Calculated properties

## PbSn2Te3 (Immm)
HSE06 results
calculated smallest valence-to-conduction band gap at the same k-point: 0.467 eV